Relaxed structures from a DFT study of the aqueous cleavage of the Ge-Si bond of Ge(SiH3)(OH)2-SiH3 (a cluster model of SiGe) by water; 6 further explicit waters

They can include metastable forms and fragments. Learned potentials proposed many of the starting structures.

The reactants' complex (1 Ge, 22 H, 9 O and 2 Si atoms, singlet), relaxed in B3LYP-D4 in a continuum of water:
34
pbc="F F F"
O -0.429 1.742 -1.153
Ge 0.752 0.636 -1.998
O 0.97 -0.818 -0.905
Si 2.784 1.918 -2.036
Si -0.27 -0.301 -3.96
O 1.083 -1.845 3.355
O -1.534 -1.846 2.447
O -1.372 -2.012 -0.325
O 0.157 2.018 1.531
O -2.203 0.761 2.303
O -2.725 0.426 -0.442
O 1.935 0.012 1.529
H -1.3 1.295 -0.983
H 1.392 -0.569 -0.045
H 3.887 1.072 -2.555
H 2.605 3.102 -2.912
H 3.094 2.357 -0.652
H -0.543 0.786 -4.933
H 0.647 -1.297 -4.567
H -1.542 -0.958 -3.568
H 1.547 -2.678 3.182
H 1.474 -1.196 2.719
H -0.605 -1.901 2.778
H -1.47 -2.01 1.479
H -1.485 -2.82 -0.848
H -0.478 -1.647 -0.568
H -0.667 1.633 1.91
H -0.015 2.014 0.558
H -2.81 1.019 3.013
H -1.985 -0.2 2.457
H -2.37 -0.489 -0.495
H -2.683 0.629 0.519
H 2.836 0.367 1.571
H 1.324 0.8 1.596

The products' complex (1 Ge, 22 H, 9 O and 2 Si atoms, singlet), relaxed in B3LYP-D4 in a continuum of water:
34
pbc="F F F"
O 2.509 -0.082 1.049
Ge 0.869 0.635 1.145
O 0.786 2.099 0.09
Si 0.316 1.259 3.386
Si -1.76 -2.354 2.583
O 0.609 -2.053 -1.708
O 1.452 1.464 -2.455
O -2.359 0.408 -0.881
O -1.77 3.037 -0.192
O -0.197 -0.618 0.402
O -0.76 -0.132 -3.124
O 2.976 -0.727 -1.607
H 2.754 -0.326 0.123
H -0.828 2.778 -0.034
H 0.412 0.061 4.251
H 1.276 2.3 3.824
H -1.065 1.794 3.375
H -2.504 -3.147 3.598
H -2.159 -2.82 1.234
H -0.309 -2.559 2.795
H 0.319 -1.621 -0.858
H 0.419 -2.999 -1.614
H 0.663 0.984 -2.79
H 2.101 0.75 -2.269
H -1.93 0.291 -1.757
H -2.256 1.366 -0.671
H -2.112 3.288 0.68
H 1.031 1.895 -0.857
H -2.108 -0.925 2.76
H -1.034 -0.236 0.02
H -1.035 -0.336 -4.031
H -0.334 -0.951 -2.775
H 3.78 -1.14 -1.956
H 2.245 -1.381 -1.736

An intermediate (1 Ge, 22 H, 9 O and 2 Si atoms, singlet), relaxed in B3LYP-D4 in a continuum of water:
34
pbc="F F F"
O -0.693 0.808 1.304
Ge 1 0.227 1.542
O 1.442 -0.82 0.141
Si 1.156 -0.833 3.682
Si 0.217 -3.853 0.824
O 1.526 2.646 -1.341
O -1.931 -1.273 -0.02
O -2.693 1.873 -2.33
O -1.565 -0.427 -2.382
O 2.121 1.6 1.189
O -1.01 2.877 -0.476
O 0.971 0.066 -2.328
H 1.53 -0.399 -2.97
H 0.996 -1.717 0.24
H 1.245 0.229 4.712
H -0.069 -1.643 3.862
H 2.37 -1.68 3.689
H -1.064 -4.604 1.166
H 0.979 -4.159 2.107
H 0.852 -4.92 -0.059
H 1.405 1.81 -1.842
H 1.851 2.341 -0.463
H -1.594 -0.507 0.509
H -1.174 3.746 -0.079
H -2.109 2.35 -1.683
H -2.624 2.366 -3.162
H -2.034 0.488 -2.418
H -0.562 -0.246 -2.435
H 2.123 2.273 1.889
H -1.263 -1.984 0.158
H -0.082 2.911 -0.842
H -0.785 1.568 0.674
H -1.735 -0.811 -1.426
H 1.206 -0.304 -1.43

An intermediate (1 Ge, 22 H, 9 O and 2 Si atoms, singlet), relaxed in B3LYP-D4 in a continuum of water:
34
pbc="F F F"
O -1.267 -0.07 -0.164
Ge -0.173 -1.133 0.926
O -1.055 -2.71 0.141
Si -1.006 -1.356 3.164
Si 1.972 -1.796 0.085
O 1.364 2.208 -0.676
O -1.046 2.617 2.144
O 1.252 0.914 -3.003
O -0.891 -0.435 -2.63
O 0.661 0.707 1.447
O -0.942 3.762 -0.34
O -0.692 -2.979 -2.441
H 0.178 -3.378 -2.594
H -2.012 -2.718 0.299
H -2.053 -0.326 3.394
H -1.595 -2.695 3.427
H 0.1 -1.125 4.131
H 2.999 -1.538 1.129
H 2.313 -0.985 -1.112
H 2.027 -3.234 -0.287
H 0.613 2.843 -0.661
H 1.174 1.613 0.104
H -0.375 1.892 1.963
H -0.835 4.723 -0.274
H 2.032 0.34 -3.046
H 1.329 1.395 -2.125
H -0.008 0.055 -2.834
H -1.081 -0.256 -1.618
H 1.37 0.602 2.1
H -0.66 3.155 2.851
H -1.028 3.444 0.595
H -1.111 0.871 0.018
H -0.737 -1.449 -2.677
H -0.817 -2.957 -1.436
